Simulation summary

Calculations on Li_{Si} in 4H-silicon carbide [P63mc] (4H polytype, quasi-cubic (k) Si site, neutral, 3 unpaired electrons, 1e20 defects/cm³, 300 K, relaxation-time approximation) with PBEsol (partly with r²SCAN force constants) + T-matrix and Boltzmann transport (remark: the same calculation in r2SCAN missed its lab check; leaves out scattering by the defect's spin or reorientation; the change in the bonds probably reaches beyond the atoms calculated; from a small supercell, whose images affect the defect strongly) yield a phonon frequency f_50 at 50% of the accumulated κph of 2.6 THz and a cutoff phonon mean free path for 50% accumulation of κ_lat of 1100 nm.
Calculations on Sn_{Al} in aluminum antimonide (charge +1, no free-carrier scattering, 1e20 defects/cm³, 300 K, relaxation-time approximation) with HSE06 (partly with r²SCAN force constants) + T-matrix and Boltzmann transport (remark: the same calculation in r2SCAN missed its lab check on dopants that give free carriers; the defect's scattering is probably a little low) yield a phonon frequency f_50 at 50% of the accumulated κph of 1.5 THz and a cutoff phonon mean free path for 50% accumulation of κ_lat of 210 nm.
With HSE06 (partly with r²SCAN force constants) + T-matrix and Boltzmann transport, we obtain for Ta on B's site in zinc-blende BP [F-43m] (charge +2, Ta relaxed off the site, no free-carrier scattering, 1e20 defects/cm³, 300 K, relaxation-time approximation) (remark: the same calculation in r2SCAN missed its lab check on dopants that give free carriers; from a small supercell, whose images affect the defect strongly) a phonon frequency f_50 at 50% of the accumulated κph of 5.9 THz and a cutoff phonon mean free path for 50% accumulation of κ_lat of 61 nm.
Calculations on Pb_{Ge} in zincblende GeSi (ordered model, neutral, 1e20 defects/cm³, 300 K, relaxation-time approximation) with HSE06 (partly with r²SCAN force constants) + T-matrix and Boltzmann transport (remark: the same calculation in r2SCAN missed its lab check; the real, disordered material conducts heat much less well) yield a phonon frequency f_50 at 50% of the accumulated κph of 1.9 THz and a cutoff phonon mean free path for 50% accumulation of κ_lat of 140 nm.
Calculations on Li_{i} in germanium (charge +1, no free-carrier scattering, 1e20 defects/cm³, 300 K, relaxation-time approximation) with r²SCAN + T-matrix and Boltzmann transport (remark: this method missed its lab check on dopants that give free carriers) yield a phonon frequency f_50 at 50% of the accumulated κph of 1.4 THz and a cutoff phonon mean free path for 50% accumulation of κ_lat of 450 nm.
Calculations on Si on Zn's site in ZnInGaO4 [R3m] (ordered model, charge +2, no free-carrier scattering, 1e20 defects/cm³, 300 K, relaxation-time approximation) with HSE06 (partly with r²SCAN force constants) + T-matrix and Boltzmann transport (remark: the same calculation in r2SCAN missed its lab check on dopants that give free carriers; the defect's scattering is probably a little low; the real, disordered material conducts heat much less well) yield a phonon frequency f_50 at 50% of the accumulated κph of 1.4 THz and a cutoff phonon mean free path for 50% accumulation of κ_lat of 240 nm.
With PBEsol (partly with r²SCAN force constants) + T-matrix and Boltzmann transport, we obtain for Mg_{Hf} in monoclinic hafnia (charge -2, no free-carrier scattering, 1e20 defects/cm³, 300 K, relaxation-time approximation) (remark: the same calculation in r2SCAN missed its lab check on dopants that give free carriers; the defect's scattering is probably a little low; the host's anharmonic force constants fit less well than usual) a phonon frequency f_50 at 50% of the accumulated κph of 2.1 THz and a cutoff phonon mean free path for 50% accumulation of κ_lat of 37 nm.
Calculations on Br_{Si} in silicon (charge +1, no free-carrier scattering, 1e20 defects/cm³, 300 K, relaxation-time approximation) with HSE06 (partly with r²SCAN force constants) + T-matrix and Boltzmann transport (remark: the same calculation in r2SCAN missed its lab check on dopants that give free carriers; rough, as its electronic state depends on the k-points) yield a phonon frequency f_50 at 50% of the accumulated κph of 1.3 THz and a cutoff phonon mean free path for 50% accumulation of κ_lat of 1400 nm.
With HSE06 (partly with r²SCAN force constants) + T-matrix and Boltzmann transport, we obtain for O_{N} in beta-silicon nitride (2c (on the threefold axis) N site, charge -1, no free-carrier scattering, 1e20 defects/cm³, 300 K, relaxation-time approximation) (remark: the same calculation in r2SCAN missed its lab check on dopants that give free carriers; the defect's scattering is probably a little low; this method makes the pure crystal's conductivity far too high) a phonon frequency f_50 at 50% of the accumulated κph of 3.5 THz and a cutoff phonon mean free path for 50% accumulation of κ_lat of 390 nm.
With PBEsol (partly with r²SCAN force constants) + T-matrix and Boltzmann transport, we obtain for Fe_{Al} in aluminum nitride (neutral, 5 unpaired electrons, 1e20 defects/cm³, 300 K, relaxation-time approximation) (remark: the same calculation in r2SCAN missed its lab check; leaves out scattering by the defect's spin or reorientation) a phonon frequency f_50 at 50% of the accumulated κph of 3.5 THz and a cutoff phonon mean free path for 50% accumulation of κ_lat of 450 nm.
With r²SCAN + T-matrix and Boltzmann transport, we obtain for As_{N} in zincblende boron nitride (neutral, 1e20 defects/cm³, 300 K, relaxation-time approximation) (remark: this method missed its lab check) a phonon frequency f_50 at 50% of the accumulated κph of 9.8 THz and a cutoff phonon mean free path for 50% accumulation of κ_lat of 120 nm.
Calculations on Ta_{In} in indium phosphide (neutral, 2 unpaired electrons, 1e20 defects/cm³, 300 K, relaxation-time approximation) with PBEsol (partly with r²SCAN force constants) + T-matrix and Boltzmann transport (remark: the same calculation in r2SCAN missed its lab check; leaves out scattering by the defect's spin or reorientation; from a small supercell, whose images affect the defect strongly) yield a phonon frequency f_50 at 50% of the accumulated κph of 1.3 THz and a cutoff phonon mean free path for 50% accumulation of κ_lat of 380 nm.